First-principles data

crystal & space group & method & formation energy [eV/atom] \\
\hline
KCrCl$_{2}$ & C2/m & r2SCAN+rVV10 & -1.4 \\
La$_{13}$Sm$_{3}$Mg$_{4}$Cu$_{4}$ & R3m & GGA-PBEsol & -0.1 \\
Na2LiAs & Cmcm & GGA-PBE & -0.5 \\
Sr$_{2}$LuAsO$_{6}$ & C2/m & r²SCAN & -2.9 \\
BaSrI$_{4}$ & Imma & r2SCAN+rVV10 & -1.9 \\
LiNbN$_{2}$ & I4$_{1}$/amd & r2SCAN+rVV10 & -1.2 \\
NaPbLuF6 & P-62c & PBE0 & -3.3 \\
CsMn$_{2}$SbS & I4mm & r2SCAN+rVV10 & -0.8 \\